Calculated properties

| compound | symmetry | system | theory | remark | result |
|---|---|---|---|---|---|
| niobium trialuminide | I4/mmm | Mo-on-Al substitution (MoAl), most favorable crystallographically distinct site | r2SCAN meta-GGA | not checked against measurements | solution energy of Mo relative to bulk Mo and bulk Al 2.10 eV |
| amorphous phase of SnO2 | - | one H2 molecule, lowest-energy solute site in one amorphous cell, centred 2.42 Å from the nearest atom of the solute-free host, minimum solute–host separation r(H–O) = 2.08 Å | r²SCAN on r²SCAN+rVV10 geometries | not checked against measurements; a learned potential made the glass; for the intact gas, which may also react with the glass | insertion energy (from the gas phase, negative when bound) 0.22 eV |
| Ti | #194 | K at a substitutional site | optB86b-vdW on r²SCAN geometries | not checked against measurements | E_sol(K) vs. bulk K 4.36 eV |
| bond-switching model of amorphous SiO2 at normal density | - | one NO molecule, deepest energy well in a single cell, centered 3.2 Å from the closest atom of the undisturbed matrix, with a closest O–O contact of 3.16 Å | rev-vdW-DF2 on r²SCAN+rVV10 geometries | not checked against measurements; the glass is a bond-switching model; the search can miss sites where the gas takes an electron or reacts | insertion energy (from the gas phase, negative when bound) -0.30 eV |
| tungsten silicide | I4/mmm | interstitial C (C_i), lowest-energy site, C referenced to CH4 with H2 as by-product | PBEsol on rescaled r²SCAN geometries | not checked against measurements | E_sol (no ZPE) 5.76 eV; heat of solution with the ZPE correction calculated in r2SCAN 5.24 eV |
| Mo3Al | Pm-3n | Ru-on-Mo substitution (RuMo), chemical potentials bounded by the elemental phases or spontaneous vacancy formation, competing compounds not considered | RPBE on r²SCAN geometries | not checked against measurements | solution energy of Ru under Mo-rich conditions, relative to bulk Ru 0.13 eV; solution energy of Ru under Al-rich conditions, relative to bulk Ru -0.17 eV |
| rhodium monosilicide | Pnma | interstitial Na (Na_i) | r2SCAN meta-GGA | not checked against measurements; it pushes an atom of Si off its site | E_sol(Na) vs. bulk Na 4.39 eV |
| additional Mo atom in BPSG containing three B and two P atoms for every 14 Si atoms | - | net charge 0, mean of per-cell minimum-energy sites | r²SCAN+rVV10 on r²SCAN geometries | not checked against measurements; the glass is a bond-switching model | solution energy with bulk molybdenum as the reference state 2.72 eV; insertion energy relative to an isolated Mo atom -3.26 eV |
| V2N | P-31m | C trapped at a vacancy of V, C next to 6 V, host N displaced off the lattice sites, including the vacancy's formation, C taken from diamond, removed V referred to the pure element | PBEsol on rescaled r²SCAN geometries | not checked against measurements; a site further from the vacancy may bind it more | E_sol (no ZPE) 2.87 eV |
| an extra Ni atom in amorphous MgAl2O4 | - | charge -1, Fermi level at mid-gap, mean over cells' lowest sites | PBEsol on r²SCAN geometries | not checked against measurements; a learned potential made the glass | solution energy with bulk nickel as the reference state 4.17 eV; insertion energy relative to an isolated Ni atom -1.29 eV |
| amorphous phase of GeSe2 | - | one HF molecule, lowest-energy solute site in one amorphous cell, centred 2.86 Å from the nearest atom of the solute-free host, minimum solute–host separation r(H–Se) = 2.14 Å | r²SCAN on r²SCAN+rVV10 geometries | not checked against measurements; a learned potential made the glass | insertion energy (from the gas phase, negative when bound) -0.47 eV |
| molybdenum mononitride | Pnma | Hf-on-Mo substitution (HfMo), chemical potentials bounded by the elemental phases or spontaneous vacancy formation, competing compounds not considered | r2SCAN meta-GGA | not checked against measurements; the perfect host can distort, which makes this less sure | solution energy of Hf under Mo-rich conditions, relative to bulk Hf -1.94 eV; solution energy of Hf under N-rich conditions, relative to bulk Hf -2.97 eV |